Computed values

Ti5Co4Pd intermetallic [P4/mmm, no. 123] was studied in r2SCAN, where its cell volume per atom equals 13.8 Å³ per atom.
sodium platinum rhodium oxide (Na2PtRh2O6) [C2/m, no. 12] was studied in r2SCAN, where its cell volume per atom equals 11.9 Å³ per atom.